| Compound | System | Functional | Remark | Result |
|---|---|---|---|---|
| amorphous SiO2 with 4.1 OH groups/nm² | C atom (in a molecule with no bond to the surface; bonded to 3 H and N; one of 6 alike) of intact adsorbed SiH(NMe2)3, coverage 0.69 per nm² | PBEsol ΔSCF on r2SCAN+rVV10 geometries | not checked against measurements; one small patch, and a learned potential made the glass; the surface is metastable, as it has a lower form | chemical shift ΔEb of the C 1s core level relative to C with 3 H and one N as bonded neighbours in an isolated HSi(NMe2)3 molecule -0.11 eV |
| a-HfO2 (6.7 F/nm²) | C atom (bonded to 3 H and Ga, and to Hf of the surface) of intact adsorbed GaMe3, coverage 0.84 per nm² | PBEsol ΔSCF on r2SCAN+rVV10 geometries | not checked against measurements; one small patch, and a learned potential made the glass; the surface is metastable, as it has a lower form | C 1s CLS (ref.: C bonded to 3 H and Ga in GaMe3 gas) -0.27 eV |